Computed values

RbRu2Ge2 (space group Fddd), (010) surface, 10.6 Å film | PBE | mean distance to the closest neighbouring atom: 2.588 Å | extent of the slab's atomic coordinates along the surface normal: 9.089 Å | shortest interatomic distance: 2.388 Å
(100)-oriented WP<sub>2</sub> surface (space group C2/m), 14.8 Å film | PBEsol | surface energy σ: 1.8 J m-2